DFT results

Compound, Symmetry, Functional, Remark, Result
InSbF6, R-3, r2SCAN meta-GGA, doubtful: two programs disagree under PBEsol, calculated lowest direct bandgap 3.513 eV
Sr3As2O4Te2, R-3m, HSE06+D3(BJ), -, calculated lowest direct bandgap 2.336 eV; orientationally averaged effective hole mass (harmonic average) 0.352 m0